Q: What does r²SCAN give for BiZn2VO6 [P-1]?
A: The Bi a-axis RMS displacement at 298 K is 0.085 Å, the rms displacement u_rms of Bi along [010] at T = 298 K is 0.080 Å, the root mean square atomic displacement (Bi, ∥ c, 298 K) is 0.088 Å, the Zn a-axis RMS displacement at 298 K is 0.094 Å, the rms displacement u_rms of Zn along [010] at T = 298 K is 0.089 Å and the root mean square atomic displacement (Zn, ∥ c, 298 K) is 0.106 Å.